| Crystal | Symmetry | Case | Method | Remark | Theoretical energy band gap [eV] | lab value |
|---|---|---|---|---|---|---|
| Hf1 Sn1 Te4 | Cmc2_1 | - | hybrid DFT (HSE06) | - | 0.62 | - |
| Mo1 N1 | P6_3/mmc | under +4.5% shear between [0001] and [11-20] | HSE12 | - | 0.00 | unstrained Mo1 N1 (hexagonal, ordered, P63mc): band gap 0 eV (a metal, no gap) |
| I6 Li2 Re1 | P-31m | - | hybrid DFT (HSE06) | not the ground state | 1.96 | - |
| C2 I6 La6 Si1 | C2/m | - | TASK | - | 1.08 | - |